First-principles data

* rhombohedral lutetium yttrium bismuth oxide Lu$_2$YBiO$_6$ in R3: DFT (PBEsol) calculated VBM–CBM gap 3.17 eV
* rhombohedral In$_6$NP$_4$As in R3, (0001) plane strained biaxially by -1%: r²SCAN0 calculated VBM–CBM gap 1.38 eV
* rhombohedral germanium carbide (GeC) in R$\bar{3}$m, -1.5% (0001) biaxial strain, out-of-plane dimension fixed: HSE12s calculated VBM–CBM gap 0.92 eV
* tetragonal Ge$_3$Si$_5$ in I$\bar{4}$2m: HSE06 hybrid DFT calculated VBM–CBM gap 1.04 eV